Calculated properties

Formula  Symmetry  Case  Theory  Result
Pb7S3Se4  Cm  Cl on the S site (site 2 of 3), substituted fraction x = 1/9  r2SCAN  a 7.515 Å; b-axis lattice constant 4.309 Å; c 24.76 Å; average distance from the dopant site to its 6 nearest neighbors 3.171 Å; change in average atomic volume 0.879 %
MoNi2Al  P4/mmm  Ti on the Mo site, substituted fraction x = 1/8  r2SCAN  a 2.699 Å; c 6.751 Å; average distance from the dopant site to its 12 nearest neighbors 2.685 Å; change in average atomic volume 0.120 %
WMo3S6Te2  P-6m2  -  r2SCAN+rVV10  a 3.254 Å; c 25.85 Å
Sc3In3Ga2N8  Pm  Al on the In site (site 3 of 3), substituted fraction x = 1/6  r2SCAN  a 5.880 Å; b-axis lattice constant 3.418 Å; c 10.92 Å; average distance from the dopant site to its 4 nearest neighbors 1.931 Å; change in average atomic volume -2.543 %